Tl2CeSnTe4 (P2/m) by r2SCAN+rVV10 => 6s-projected electron count per Tl site in the occupied bands 1.9, Tl 6s-band center vs. E_F (occupied states) -4.73 eV, 6p-projected electron count per Tl site in the occupied bands 1.1, 5d-projected electron count per Ce site in the occupied bands 2.0, 4f-projected electron count per Ce site in the occupied bands 1.0, Ce 4f-band center vs. E_F (occupied states) -0.32 eV
C7H10Al3FNO12P3 (P-1) by r2SCAN+rVV10 => hole mass m_h at 6° off the b-axis 26 m₀